F occupying the oxygen site in underdense a-InGaZnO4 (ρ = 5.24 g cm⁻³), at an O position whose bonds measured 1.99 and 2.00 Å to Zn and 2.05 and 2.16 Å to In before the defect was created by HISS (remark: a learned potential made the glass; not checked against measurements; one site in one model; the ion has left its site, so it's more like an interstitial near a neutral vacancy) -> transition level below conduction band (+1/-1) 0.11 eV